## rhombohedral ordered Sn<sub>0.5</sub>Ge<sub>0.5</sub>Te in R-3m
GW (G₀W₀@HSE06) results
calculated band-gap energy: 0.42 eV

## triclinic C<sub>12</sub>H<sub>8</sub>FN<sub>2</sub>O<sub>2</sub>V in P-1
r2SCAN+rVV10 results
n-type DOS effective mass: 7.9 m0
electron effective density of states (Nc) at 300 K: 5.6e+20 per cm³
energy separation between the two lowest conduction bands: 0.09 eV
hole effective mass: 6.9 m0
m<sub>h</sub>* (DOS): 6.1 m0
300 K effective density of valence-band states N<sub>V</sub>: 3.8e+20 per cm³

## tetragonal CaPd<sub>4</sub>As<sub>2</sub> in P4<sub>2</sub>/mnm
r2SCAN meta-GGA results
reflectivity at 450 nm: 48 %
reflectivity at 550 nm: 55 %
reflectivity at 633 nm: 60 %
reflectivity at 650 nm: 60 %

## cubic MoFeSi in F-43m, 57Fe nuclear gamma resonance (NGR) spectrum
r2SCAN meta-GGA results
isomer shift (IS) at the Fe site relative to α-Fe: -0.35 mm/s
Mössbauer quadrupole splitting of iron: 0.00 mm/s

## triclinic C<sub>8</sub>H<sub>15</sub>N<sub>3</sub>S in P-1
HSE06 hybrid DFT results
calculated band-gap energy: 4.16 eV

## monoclinic CsRb<sub>2</sub>K<sub>2</sub>ReO<sub>6</sub> in C2/m
r2SCAN meta-GGA results
rhenium electric field gradient (V<sub>zz</sub>): 2.25 ×10²¹ V/m²
EFG asymmetry parameter η at the Re site: 0.63
Re quadrupolar coupling magnitude: 105 MHz
frequency of the uppermost Re NQR line: 29.7 MHz

## orthorhombic Bi<sub>2</sub>NpMoO<sub>8</sub> in Cmmm
r2SCAN meta-GGA results
volume per atom: 15.0 Å³ per atom

## monoclinic ordered CoAs<sub>0.25</sub>P<sub>0.75</sub> in Pm
r2SCAN meta-GGA results
elastic modulus c<sub>44</sub>: 99.4 GPa
elastic modulus c<sub>55</sub>: 129 GPa
elastic modulus c<sub>66</sub>: 119 GPa
elastic modulus c<sub>15</sub>: -5.9 GPa
elastic modulus c<sub>25</sub>: -1.7 GPa
elastic modulus c<sub>35</sub>: 15.6 GPa